Within r²SCAN on r²SCAN+rVV10 geometries, a surface Hf atom (bonded to 5 O, and to O of the adsorbate; 1.2 Å below the adsorbate-free surface's top heavy atom) beside reacted O3 (split into HO2 (with H from the slab, on Hf) and H2NO (with NH2 from the slab, with no bond to the surface)) on aminated monoclinic HfO2(001) (bridging NH2: 3.8 nm⁻², bridging OH: 3.8 nm⁻²) (coverage 0.95 per nm²) (remark: the surface is metastable, as it has a lower form; other products may be lower) is found to have a Hf Bader charge (ground state) of 2.57 e and a Hf Bader charge (core-hole state, incl. hole charge) of 2.69 e.